Calculated properties

When Pd at the bcc Mo Σ11 (332)[1-10] symmetric tilt boundary (Mo substitutional site, 2.5 Å off the boundary plane, 1 solute/0.93 nm²) is calculated with r²SCAN (remark: this method missed its lab check), the E_seg vs. substitutional solute in bulk Mo (E_seg < 0: segregation favored) is -0.87 eV.